Calculated properties

the gas-phase dissociative ionization e⁻ + InMe(OMe)2 → In(OMe)2⁺ + CH3 + 2 e⁻ by CCSD(T)//ωB97X-D3(BJ) (remark: not checked against measurements) => thermodynamic threshold (T = 0 K) 10.06 eV
amorphous In-Zn-O with In:Zn = 1:1, O atom (bonded to 1 In and 3 Zn at 1.98 to 2.15 Å), quenched sample no. 2, free of defects by HSE06 on r²SCAN geometries (remark: such values missed their lab check; a learned potential made the glass) => nuclear quadrupole coupling constant C_Q of ¹⁷O 2.07 MHz
gas-phase dissociation MoO2Cl(OiPr) → MoO2(OiPr) + Cl by ωB97M-V//ωB97X-D3(BJ) (remark: not checked against measurements) => ΔE$_{diss}$(0 K) 4.22 eV
single Ti adatom on a free monolayer of MoS2, with one top S in 16 missing, adsorption only, no surface reaction by r²SCAN+rVV10 (remark: this method missed its lab check) => energy released on adsorbing a free atom from vacuum (positive if exothermic) 5.17 eV
gas-phase dissociative electron attachment e⁻ + ReMe → Re + CH3⁻ by PBE0-D3(BJ)//ωB97X-D3(BJ) (remark: not checked against measurements) => thermodynamic threshold (T = 0 K) 2.27 eV
Ga$_2$O$_3$ in the amorphous phase, O atom (bonded to 3 Ga; 2.45 Å from the defect) at an O vacancy holding one H (charge +1; as H on metal; the missing O was bonded to 3 Ga; nearest metals Ga at 1.7 Å, Ga at 1.8 Å, Ga at 2.4 Å, Ga at 3.0 Å and Ga at 3.1 Å) by r2SCAN (remark: such values missed their lab check; a learned potential made the glass; includes a lasting rearrangement of the glass) => nuclear quadrupole coupling constant C_Q of ¹⁷O 6.54 MHz, asymmetry parameter η of the electric field gradient tensor 0.33
hydroxylated monoclinic ZrO2(-111), with 4.5 bridging OH per nm², O atom (in C3H5O2; bonded to C, and to Zr of the surface) of reacted EtCOOH (split into C3H5O2 (on Zr) and H (on O)), coverage 0.75 per nm² by HSE06 ΔSCF on r²SCAN+rVV10 geometries (remark: not checked against measurements; other products may be lower) => core-level O 1s binding-energy shift (relative to O bonded to C in gaseous EtCOOH) -1.93 eV
N2O adsorbed on W(110) by rev-vdW-DF2 (remark: some starts fell apart, so it may be short-lived) => ΔZPE_ads 0.01 eV, net atoms-in-molecules (AIM) charge of the adsorbate -0.24 e, work function change upon adsorption at one adsorbate per 1.14 nm² -0.12 eV, highest harmonic vibrational frequency of the adsorbate 2268 cm⁻¹